Simulation summary

compound  space group  functional  result
BaAg2ScSe4  I222  r2SCAN+rVV10  mean Bader basin volume V_Bader of Ag 21.5 Å3; mean Bader basin volume V_Bader of Ba 26.5 Å3; mean Bader basin volume V_Bader of Sc 12.0 Å3; mean Bader basin volume V_Bader of Se 32.6 Å3
FrPaTe3  Pm-3m, No. 221  r2SCAN+rVV10  per-atom electron population of the occupied Pa(6d) states 3.0; per-atom electron population of the occupied Pa(5f) states 1.8; occupied Pa 5f band center relative to the valence band maximum -1.50 eV; per-atom electron population of the occupied Te(5s) states 1.7; occupied Te 5s band center relative to the valence band maximum -10.61 eV; per-atom electron population of the occupied Te(5p) states 4.4
Ag2In5La4  P2/m, No. 10  r²SCAN  per-atom electron population of the occupied In(5s) states 1.2; normalized first moment of the occupied In 5s projected density of states about EF -5.29 eV; per-atom electron population of the occupied In(5p) states 2.0; normalized first moment of the occupied In 5p projected density of states about EF -1.92 eV
Pu3Te8Tl3U  R-3m, No. 166  r2SCAN+rVV10  U–Te nearest-neighbor distance 3.09 Å; Pu–Te nearest-neighbor distance 3.13 Å; Tl–Te nearest-neighbor distance 3.43 Å
Al4CaZn2  Cmmm, No. 65  r²SCAN  position of the reflectivity dip 610 nm; R_min at the reflectivity dip 70 %
Mg3Pd4Sn  I4/mmm, No. 139  r²SCAN  interband contribution to ε2 at 3 eV 8.4; interband contribution to ε2 at 5 eV 5.0
NiAs-type IrSb  -  r²SCAN  interband contribution to ε2 at 3 eV 8.0; interband contribution to ε2 at 5 eV 15
Cu5GeIn  P4/mmm, No. 123  r²SCAN  unscreened Drude plasma frequency ħω_p 7.84 eV; minimum unscreened ħω_p over polarizations 7.23 eV; lowest plasmon energy 14.11 eV; plasmonic quality factor −ε1/ε2 at 633 nm 1.2; absorptance averaged over the solar spectrum in the opaque limit 26 %; visible light transmittance of a 10 nm film 39 %
CuPd5Zn2  Pbam, No. 55  r²SCAN  interband contribution to ε2 at 0.5 eV 78; interband contribution to ε2 at 0.75 eV 75; interband contribution to ε2 at 1 eV 46; interband contribution to ε2 at 1.25 eV 29; interband contribution to ε2 at 1.5 eV 25; interband contribution to ε2 at 2 eV 17
CP2Te3Y6  C2/m, No. 12  r²SCAN  incompressibility 80 GPa
NbRhTaV  P4mm, No. 99  r²SCAN  magnetization 0.057 T; P(EF) 2 %
CsO8P2W  C2/m, No. 12  HSE  calculated band-gap energy 1.75 eV
CrZn6  Fm-3m, No. 225  r²SCAN  zz component of the Cr electric-field-gradient tensor in its principal axis system -0.38 ×10²¹ V/m²; η of the EFG at Cr 0.00; Cr quadrupolar coupling constant CQ (absolute value) 1.37 MHz; frequency of the uppermost Cr NQR line 0.684 MHz; zz component of the Zn electric-field-gradient tensor in its principal axis system -7.50 ×10²¹ V/m²; η of the EFG at Zn 0.48
I4In2LiTl  P2/m, No. 10  r2SCAN + spin-orbit coupling  bandgap (r2SCAN, SOC included) 1.20 eV
Bi2O5Ti  Pnma, No. 62  r²SCAN  formation energy per atom -2.05 eV/atom
Bi3PdSr2  Pmm2, No. 25  r2SCAN+rVV10  Pd–Bi nearest-neighbor distance 2.67 Å; closest Bi–Bi contact distance 3.10 Å; Sr–Pd nearest-neighbor distance 3.40 Å; Sr–Bi nearest-neighbor distance 3.45 Å